DFT results

- gaseous Cu(Me-amd), Me-amd: N,N'-dimethylacetamidinate: PBE0-D3(BJ) total dipole moment 0.30 D, orbital energy of the HOMO, ε_HOMO -5.13 eV, computed energy gap between the HOMO and LUMO 3.56 eV, zero-point vibrational energy (ZPVE) 341.4 kJ mol⁻¹, S°(298 K) 403 J/(mol K)
- free pair of neutral chlorine and strontium atoms, classical trajectories on the repulsive branch of the lowest potential curve found, Cl impinging on stationary Sr, laboratory impact energy: scalar-relativistic r2SCAN (remark: not checked against measurements) nuclear stopping cross section at 140 eV 245 eV Å², nuclear stopping cross section at 421 eV 427 eV Å², nuclear stopping cross section at 1405 eV 677 eV Å², nuclear stopping cross section at 4214 eV 969 eV Å²
- MoCl₂(ads) → MoCl(ads) + Cl(ads) on hexagonal MoSi₂(10-11) (Si termination): rev-vdW-DF2 (remark: this method puts whole depositions too far uphill; a bond is so stretched that an adsorbate may be little more than its pieces) ΔEr (each adsorbed species calculated separately) -0.35 eV
- B-tantalum(V) oxide, antimony at the tantalum position: DD-RSH-CAM zero-phonon line for electron capture in charge state +1 4.13 eV, dFC (electron capture, initial charge state +1) 1.66 eV, mean phonon energy Eph for capture of an electron by the +1 charge state 52 meV, lower limit of the Huang-Rhys parameter for electron capture at q = +1 31.6, classical activation energy for non-radiative electron capture by a centre of charge +1 0.92 eV, emission peak energy for radiative electron capture in charge state +1 2.47 eV
- F-43m 3C-SiC with Te impurities filling 3.12% of the Si sites (N_Te = 1.5×10²¹ cm⁻³), periodic array of neutral dopants, at the undoped r2SCAN lattice, a competing form, site symmetry 3m: r2SCAN (remark: not checked against measurements) energy relative to the preferred configuration with -43m site symmetry -0.010 eV, average Te nearest-neighbor distance 2.083 angstrom, shortest distance from Te to an atom in its first coordination shell 2.066 angstrom, d_max(Te–NN) 2.136 angstrom, shift of Te away from its nominal lattice site 0.19 angstrom, magnetic moment per impurity atom 0.67 μ_B
- amorphous InGaZnO₄ surface at a coverage of 6.9 OH per nm², C atom (in C2H6Si; bonded to 3 H and Si; C-Si 1.88 Å) of the adsorbed product of the step O-H* + O-SiMe2(NMe2)* → (O)2SiMe2* + HNMe2 (earlier: SiMe2(NMe2)2 binds at O-H and loses NMe2 as HNMe2), surface coverage 0.86 nm⁻²: HSE06 ΔSCF on r2SCAN+rVV10 geometries (remark: its lab check passed, but had no case like this; one small patch, and a learned potential made the glass; the surface is metastable, as it has a lower form; the product may have lower forms) carbon 1s ionisation energy referred to the adsorbate-free surface's vacuum level after calibration against a single measured line 288.83 eV
- XeF₂ adsorbate on a substrate-free WSe₂ monolayer, non-dissociative adsorption, θ = 0.66 nm⁻²: r2SCAN+rVV10 surface deformation energy 0.00 eV, adsorbate deformation energy 0.00 eV, interaction energy (E_int) of the distorted fragments, adsorbate and surface -0.28 eV, nonlocal vdW term of the adsorption energy -0.19 eV, ΔZPVE upon adsorption 0.01 eV, highest harmonic vibrational frequency of the adsorbate 535 1/cm
- free pair of neutral lithium and manganese atoms, lowest electronic state found, relative to the separated-atom limit: scalar-relativistic MP2 (remark: not checked against measurements; less sure, as one determinant describes the pair poorly) E_int at R = 1.3 Å 6.126 eV, E_int at R = 1.4 Å 5.803 eV, E_int at R = 1.5 Å 4.548 eV, E_int at R = 1.6 Å 3.527 eV